| crystal | symmetry | functional | lowest optical phonon at the zone centre (negative if imaginary) [cm⁻¹] |
|---|---|---|---|
| MgPbS2 | P4/mmm | PET-MAD-S 1.6 (machine-learned potential) | -102.2 |
| K5NaSe3 | P-62m | DFT-PBEsol | -32.55 |